Computed values

| Crystal | Symmetry | Theory | Remark | Alloy formation enthalpy from the Pmmm parent compounds PbSn2HgTe4 and PbSn2CdTe4 [meV atom⁻¹] |
|---|---|---|---|---|
| Pb2Sn4CdHgTe8 | #69 | DFT-LDA | doubtful: it includes the strain energy of another functional's geometry | -0.355 |